{"compound": "amorphous InGaZnO4 of low density (5.53 g/cm³)", "system": "In atom (with a share of the trapped electrons; neighbours O at 2.07, 2.15, 2.25 and 2.50 Å; nearest metal In at 2.86 Å; 2.55 Å from the defect) at interstitial H (charge -1; as a hydroxyl; nearest metals Zn at 2.5 Å, Zn at 2.5 Å, In at 2.6 Å, Ga at 2.7 Å and Ga at 2.9 Å)", "method": "HSE06 on r²SCAN geometries", "remark": "such values missed their lab check, which had only other elements; a learned potential made the glass; metals trap two of the electrons, and in HSE06 such forms are almost never as stable as charge +1", "quadrupole coupling C_Q of ¹¹⁵In [MHz]": -360, "field-gradient asymmetry η": 0.65}